Computed values

With kinetic Monte Carlo on the mean of r2SCAN and BEEF-vdW, we obtain for the oxygen adlayer formed by exposing Ru(0001) to 1000 langmuirs of O<sub>2</sub> at 250 K an oxygen coverage of 0.79 ML.
Calculations on the oxygen adlayer formed by exposing Zr(0001) to 1 langmuirs of O<sub>2</sub> at 400 K with kinetic Monte Carlo on BEEF-vdW (VASP) yield an oxygen coverage of 0.24 ML.
With kinetic Monte Carlo on PET-MAD (a learned potential), we obtain for the oxygen adlayer formed by exposing Re(0001) to 300 langmuirs of O<sub>2</sub> at 600 K an oxygen coverage of 0.85 ML.
Calculations on the oxygen adlayer formed by exposing Co(0001) to 30 langmuirs of O<sub>2</sub> at 400 K with kinetic Monte Carlo on BEEF-vdW (VASP) yield an oxygen coverage of 0.33 ML.
Calculations on the oxygen adlayer formed by exposing Ir(111) to 30 langmuirs of O<sub>2</sub> at 400 K with kinetic Monte Carlo on PET-MAD (a learned potential) yield an oxygen coverage of 0.67 ML.
Calculations on the oxygen adlayer formed by exposing Rh(111) to 10 langmuirs of O<sub>2</sub> at 450 K with kinetic Monte Carlo on the mean of r2SCAN and BEEF-vdW yield an oxygen coverage of 0.39 ML.
With kinetic Monte Carlo on BEEF-vdW (Quantum ESPRESSO), we obtain for chemisorbed O on 1 ML Pt/Ir(111) after dosing 3 L of O<sub>2</sub> at 400 K an oxygen coverage of 0.00 ML.
Calculations on oxygen on a monolayer of Pd on Ru(0001), after 1000 L of O2 at 550 K with kinetic Monte Carlo on the mean of r2SCAN and BEEF-vdW yield an oxygen coverage of 0.00 ML.
With kinetic Monte Carlo on PET-MAD (a learned potential), we obtain for the oxygen adlayer formed by exposing Al(111) to 300 langmuirs of O<sub>2</sub> at 600 K an oxygen coverage of 0.97 ML.
With kinetic Monte Carlo on BEEF-vdW (Quantum ESPRESSO), we obtain for oxygen on Ti(0001), after 10 L of O2 at 450 K an oxygen coverage of 0.69 ML.
Calculations on chemisorbed O on 1 ML Ru/Pt(111) after dosing 24 L of O<sub>2</sub> at 350 K with kinetic Monte Carlo on BEEF-vdW (VASP) yield an oxygen coverage of 0.70 ML.
With kinetic Monte Carlo on the mean of r2SCAN and BEEF-vdW, we obtain for the oxygen adlayer formed by exposing V(110) to 300 langmuirs of O<sub>2</sub> at 250 K (remark: a bulk oxide is more stable) an oxygen coverage of 1 ML.